Simulation summary

Compound, Symmetry, Theory, Result
B₂K₃O₁₂Ta₃, P6̄2m, r2SCAN meta-GGA, electron occupation of the 2p subshell per oxygen atom 5.0; centre of gravity of the occupied O 2p states with respect to the top of the valence band -2.45 eV
intermetallic La₂Pt₄CuSn₃, P4̄m2, r2SCAN meta-GGA, electron occupation of the 5d subshell per lanthanum atom 2.0; centre of gravity of the occupied La 5d states with respect to the Fermi energy -2.47 eV; electron occupation of the 4f subshell per lanthanum atom 0.2; centre of gravity of the occupied La 4f states with respect to the Fermi energy -1.87 eV; electron occupation of the 5d subshell per platinum atom 9.1; centre of gravity of the occupied Pt 5d states with respect to the Fermi energy -3.39 eV
C15H10Cl3HgN3O, P-1, r²SCAN+rVV10, electron occupation of the 5d subshell per mercury atom 9.9; centre of gravity of the occupied Hg 5d states with respect to the top of the valence band -6.36 eV; electron occupation of the 2p subshell per carbon atom 2.6; centre of gravity of the occupied C 2p states with respect to the top of the valence band -5.30 eV; electron occupation of the 2p subshell per oxygen atom 4.7; centre of gravity of the occupied O 2p states with respect to the top of the valence band -3.73 eV
RbKZn2AsP, P3m1, r²SCAN+rVV10, electron occupation of the 4p subshell per rubidium atom 6.0; centre of gravity of the occupied Rb 4p states with respect to the top of the valence band -12.12 eV; electron occupation of the 3p subshell per potassium atom 6.0; centre of gravity of the occupied K 3p states with respect to the top of the valence band -14.55 eV; electron occupation of the 3d subshell per zinc atom 10; centre of gravity of the occupied Zn 3d states with respect to the top of the valence band -7.23 eV
intermetallic VFeBeGa, F4̄3m, r2SCAN meta-GGA, electron occupation of the 3d subshell per vanadium atom 4.0; centre of gravity of the occupied V 3d states with respect to the Fermi energy -2.25 eV; electron occupation of the 3d subshell per iron atom 6.9; centre of gravity of the occupied Fe 3d states with respect to the Fermi energy -2.31 eV; electron occupation of the 4s subshell per gallium atom 0.9; centre of gravity of the occupied Ga 4s states with respect to the Fermi energy -8.50 eV
EuPt₂InSi (europium platinum indium silicide), P4/nmm, r2SCAN meta-GGA, electron occupation of the 5s subshell per indium atom 1.1; centre of gravity of the occupied In 5s states with respect to the Fermi energy -6.01 eV; electron occupation of the 5p subshell per indium atom 2.1; centre of gravity of the occupied In 5p states with respect to the Fermi energy -3.45 eV; electron occupation of the 3p subshell per silicon atom 2.7; centre of gravity of the occupied Si 3p states with respect to the Fermi energy -4.24 eV
PtZnBi, F-43m, r2SCAN meta-GGA, electron occupation of the 6p subshell per bismuth atom 3.5; centre of gravity of the occupied Bi 6p states with respect to the Fermi energy -3.74 eV
LiH₂PO₂ (lithium hypophosphite), C2/m, r²SCAN+rVV10, electron occupation of the 1s subshell per hydrogen atom 1.1; centre of gravity of the occupied H 1s states with respect to the top of the valence band -3.66 eV; electron occupation of the 3p subshell per phosphorus atom 1.9; centre of gravity of the occupied P 3p states with respect to the top of the valence band -4.63 eV; electron occupation of the 2p subshell per oxygen atom 5.1; centre of gravity of the occupied O 2p states with respect to the top of the valence band -2.06 eV
F₉K₄O₄PTi₂, P2₁/c, r2SCAN meta-GGA, electron occupation of the 3p subshell per potassium atom 6.0; centre of gravity of the occupied K 3p states with respect to the top of the valence band -10.54 eV; electron occupation of the 3d subshell per titanium atom 1.8; centre of gravity of the occupied Ti 3d states with respect to the top of the valence band -3.92 eV; electron occupation of the 3p subshell per phosphorus atom 1.0; centre of gravity of the occupied P 3p states with respect to the top of the valence band -4.52 eV
PbTiO₃ (PTO), P2₁/m, r²SCAN+rVV10, electron occupation of the 2p subshell per oxygen atom 4.9; centre of gravity of the occupied O 2p states with respect to the top of the valence band -2.51 eV
SrCaCdBiAs, Cmc21, r²SCAN+rVV10, electron occupation of the 4s subshell per arsenic atom 1.8; centre of gravity of the occupied As 4s states with respect to the top of the valence band -10.72 eV; electron occupation of the 4p subshell per arsenic atom 4.8; centre of gravity of the occupied As 4p states with respect to the top of the valence band -2.42 eV
CeHf2MoO8, Cmmm, r²SCAN+U, electron occupation of the 5d subshell per cerium atom 1.4; centre of gravity of the occupied Ce 5d states with respect to the top of the valence band -4.30 eV; electron occupation of the 4f subshell per cerium atom 0.9; centre of gravity of the occupied Ce 4f states with respect to the top of the valence band -2.40 eV; electron occupation of the 5d subshell per hafnium atom 1.6; centre of gravity of the occupied Hf 5d states with respect to the top of the valence band -4.38 eV
La₃AuN (lanthanum gold nitride), P4/mbm, r²SCAN+rVV10, electron occupation of the 5d subshell per lanthanum atom 2.0; centre of gravity of the occupied La 5d states with respect to the Fermi energy -1.87 eV; electron occupation of the 4f subshell per lanthanum atom 0.2; centre of gravity of the occupied La 4f states with respect to the Fermi energy -2.18 eV; electron occupation of the 5d subshell per gold atom 9.5; centre of gravity of the occupied Au 5d states with respect to the Fermi energy -4.65 eV
intermetallic Cs₅Tl₉, P6̄2m, r2SCAN meta-GGA, electron occupation of the 5p subshell per cesium atom 5.9; centre of gravity of the occupied Cs 5p states with respect to the Fermi energy -10.69 eV; electron occupation of the 6s subshell per thallium atom 1.5; centre of gravity of the occupied Tl 6s states with respect to the Fermi energy -5.95 eV; electron occupation of the 6p subshell per thallium atom 1.9; centre of gravity of the occupied Tl 6p states with respect to the Fermi energy -2.31 eV
Rb8CmO6, P-1, r²SCAN+rVV10, electron occupation of the 4p subshell per rubidium atom 5.9; centre of gravity of the occupied Rb 4p states with respect to the top of the valence band -11.46 eV; per-atom curium 6d orbital population (occupied states) 1.4; mean energy of filled Cm 6d states referenced to the top of the valence band -2.03 eV; per-atom curium 5f orbital population (occupied states) 6.9; mean energy of filled Cm 5f states referenced to the top of the valence band -1.71 eV
LiYBe2H8, P-3m1, r2SCAN meta-GGA, electron occupation of the 4d subshell per yttrium atom 1.7; centre of gravity of the occupied Y 4d states with respect to the top of the valence band -2.07 eV; electron occupation of the 1s subshell per hydrogen atom 1.1; centre of gravity of the occupied H 1s states with respect to the top of the valence band -2.11 eV